{"formula": "Ba2BiFeS5", "sg": "Pnma, orthorhombic", "xc": "r2SCAN+rVV10", "elastic constant (C11) [GPa]": 75.6, "elastic constant (C12) [GPa]": 21.7, "elastic constant (C13) [GPa]": 15.7, "elastic constant (C22) [GPa]": 74.9, "elastic constant (C23) [GPa]": 35.5, "elastic constant (C33) [GPa]": 43.4}
{"formula": "BaY2In3", "sg": "P4/mmm, tetragonal", "xc": "DFT-r2SCAN", "elastic constant (C11) [GPa]": 57.1, "elastic constant (C12) [GPa]": 41.5, "elastic constant (C13) [GPa]": 36.0, "elastic constant (C33) [GPa]": 70.5, "elastic constant (C44) [GPa]": 36.1, "elastic constant (C66) [GPa]": 42.2}
{"formula": "ZnInAlTeSe3", "sg": "P1, triclinic", "xc": "r2SCAN+rVV10", "elastic constant (C44) [GPa]": 29.0, "elastic constant (C55) [GPa]": 28.8, "elastic constant (C66) [GPa]": 35.9, "elastic constant (C14) [GPa]": 1.1, "elastic constant (C15) [GPa]": -3.0, "elastic constant (C16) [GPa]": 4.9}
{"formula": "La6BiSb5", "sg": "C2/m", "xc": "r2SCAN+rVV10", "elastic constant (C44) [GPa]": 48.0, "elastic constant (C55) [GPa]": 47.8, "elastic constant (C66) [GPa]": 34.3, "elastic constant (C15) [GPa]": -19.0, "elastic constant (C25) [GPa]": 19.0, "elastic constant (C35) [GPa]": 0.0}